Ge3 Na1 Te4 (Cmmm) was studied in r2SCAN+rVV10, where its volume per atom equals 26.6 Å³/atom.
The (110) surface of P3 Sb1 Sn2 Zn2 (C2) was studied in r²SCAN (remark: may be polar), where its specific surface energy equals 0.70 J/m^2.
The (10-10) surface of C1 Hg4 N3 Ti8 (P-3m1) was studied in r²SCAN, where its WF equals 4.01 eV.
Within the RPA on formation and cohesion (on r2SCAN's orbitals), Co3 Fe2 Ge1 (P-3m1) is found to have a RPA cohesive energy of 4.30 eV/atom.
The (110) surface of GdZn (Pm-3m) was studied in r²SCAN, where its WF equals 3.41 eV.
Within r2SCAN, against HSE06's band edges, Fe on Zr's site in ZrO2 (Pca21) is found to have a donor transition level below the conduction band minimum of 4.23 eV, an acceptor charge transition level referenced to the VBM of 1.40 eV and an ionization energy of the deepest defect level, measured from the nearer band edge of 1.92 eV.
Ag2CdGeTe2Se2 (C2) was studied in HSE, where its calculated band gap equals 0.79 eV.
Within r2SCAN+rVV10, v_O (q = 0) in Ge1 Mg1 O6 Te1 (P42nm) is found to have a total magnetic moment difference (cell with one vacancy minus perfect cell) of 0.00 μB.
The (03-1) surface of Ti2Ta4Nb5 (P-1) was studied in r²SCAN, where its specific surface energy equals 2.29 J/m^2.
Ba17 Cr12 Rh1 S36 (P1) was studied in HSE, where its formation energy from the elements equals -1.65 eV/atom.
Within r²SCAN, the (11-20) surface of Al6 Cu3 Ni1 (P3m1) (slab: large) is found to have a r2SCAN-calculated hydrogen adsorption energy ΔE_H of -0.317 eV.
Within r2SCAN, against HSE06's band edges, La_Hf in monoclinic hafnium(IV) oxide (P21/c) is found to have an acceptor charge transition level referenced to the VBM of 0.79 eV, an ionization energy of the deepest defect level, measured from the nearer band edge of 0.79 eV, a defect emission peak energy of 3.66 eV and a classical carrier capture barrier ΔEb of 2.71 eV.
Ag26CrF27 (Fm-3m) was studied in r²SCAN, where its formation energy from the elements equals -1.24 eV/atom.
Within r²SCAN, interstitial O in Ba6CaHf(BO3)6 (R-3) is found to have a binding energy of a single interstitial O atom of -1.08 eV, a relaxation volume Ω_rel of an interstitial oxygen atom of 14.0 Å3 and a Δμ_tot of the cell upon incorporation of a single O atom of 0.00 μB.
Within DD-RSH-CAM with spin-orbit coupling, Cd1 Te3 Zn2 (Cc) is found to have a calculated excess of the smallest direct bandgap over the fundamental bandgap at the DD-RSH-CAM level of 0.00 eV.
2H-aluminium nitride was studied in r²SCAN, where its calculated minimum direct energy gap equals 4.93 eV. In experiments on it, the band gap is 6.2 eV (wurtzite, 298 K).
Within r²SCAN, the (001) surface of SrSeO4 (I41/a) is found to have a specific surface energy of 0.48 J/m^2.
The (110) surface of O5 Sn2 Zn1 (Cmcm) was studied in r²SCAN, where its specific surface energy equals 0.90 J/m^2.
Ga1 Se1 Si1 (R-3m) was studied in evGW0 from r2SCAN, where its minimum vertical QP gap in eigenvalue-only self-consistent GW with fixed W (evGW0) equals 2.07 eV.
Within r²SCAN, Co7 Ti6 (R-3m) is found to have a volume per atom of 13.1 Å³/atom.
Within r²SCAN, Rh1 Y1 Zn2 (Cmcm) is found to have a mass density of 7.53 g/cm³, a formation energy with respect to competing phases of 46 meV/atom, a cohesive energy Ec of 3.72 eV/atom and a N(EF) of 0.53 per eV per atom.
O5 Si1 V2 (P-1) was studied in r²SCAN, where its mass density equals 4.21 g/cm³, its formation energy with respect to competing phases equals 19 meV/atom and its cohesive energy Ec equals 6.30 eV/atom.
The (010) surface of Ag8Hg4NiGe3O16 (P1) was studied in r²SCAN (remark: may be polar), where its specific surface energy equals 0.51 J/m^2.
Ca1 Gd2 Te4 (P2/m) was studied in r2SCAN+rVV10, where its elongation of the Wulff shape equals 1.206, its flatness of the Wulff polyhedron equals 1.09, its dominant facet family's share of the equilibrium crystal shape (ECS) area equals 52 %, its average surface energy γ_avg of the Wulff particle equals 0.53 J/m^2, its energy of formation for a particle 5 nanometres in size equals -1.553 eV/atom and its sphericity of the Wulff shape equals 0.89.